Computed values

formula & symmetry & system & theory & GGA-PBEsol bandgap E$_g$ [eV] \\
\hline
LiSn3 & F-43m & compare: mixture & DFT (PBEsol) & 0.00 \\